{"compound": "Ga3GeSbAs2", "space_group": "Imm2", "method": "r2SCAN+rVV10", "B0 [GPa]": 68}
{"compound": "MnCrNbO6", "space_group": "P312", "method": "r²SCAN", "B0 [GPa]": 256}